Computed values

formula  symmetry  case  theory  result
trigonal ZnNiBaF6  P312, #149  -  MACE-MPA-0 (machine-learned potential)  C44 30.21 GPa; Poisson's ratio from the Hill-averaged bulk and shear moduli 0.322; v_L (polycrystal) 4.601 km/s; aggregate shear-wave velocity V_S 2.360 km/s; Debye temperature from elastic constants 311.8 K
rhombohedral Ga2Zn2O5  R3m, #160  cell parameters taken from Cd2Ga2O5  TASK  calculated energy gap 2.0 eV